Simulation summary

compound  functional  energy relative to the anatase structure [meV/atom]
TiO2-B  vdW-DF-cx  -1.03